{"compound": "lanthanum and tungsten co-doped ZrO2, monoclinic P21/c polymorph, 6.25% and 3.12% of cation sites respectively", "system": "zero pressure, one Zr29La2WO64 SQS", "method": "r²SCAN+rVV10", "⟨ε^S⟩, static relative permittivity": 21.3, "lowest principal clamped static permittivity ε^S": 17.0, "intermediate principal low-frequency dielectric constant at constant strain, ionic plus electronic": 22.5, "highest principal static relative permittivity at constant strain": 24.3}
{"compound": "p(2×2)-O/Ir(111) (0.25 ML, fcc hollow)", "system": "surface Ir atom (bonded to 2 H and 9 Ir; 1.1 Å below the adsorbate-free surface's top heavy atom) beside reacted H2 (split into 2 × H (on Ir)), adsorbed at an areal density of 0.98/nm²", "method": "r²SCAN+rVV10", "remark": "other products may be lower", "d_min(Ir–H) [Å]": 1.58, "longest Ir–H bond [Å]": 1.78, "minimum Ir–Ir bond length [Å]": 2.70, "maximum bond distance r_max(Ir–Ir) [Å]": 2.79}
{"compound": "the aqueous cleavage of the Si-O bond of Si(CH3)3-OSi(OH)3 (a cluster model of a silylated oxide or low-k film) by water (helped by NH4⁺)", "system": "3 further explicit waters, etchant at 1 mol/L, direct path with no adduct", "method": "LC-ωPBE-D3(BJ)/SMD//B3LYP-D4", "remark": "this method missed its lab check; the change with temperature is unreliable", "log10 of the Eyring rate constant per bond (s⁻¹) at 80 °C and 1 M etchant": -8.1}
{"compound": "reaction Ni(CH3C(O)CC(CH3)O)(acac)* → Ni(acac)* + CH3C(O)CC(CH3)O* on Al/Ni-terminated NiAl(110)", "system": "acac: acetylacetonate", "method": "RPBE//rev-vdW-DF2", "remark": "this method puts whole depositions too far uphill", "ΔrE for separately adsorbed species [eV]": -0.42}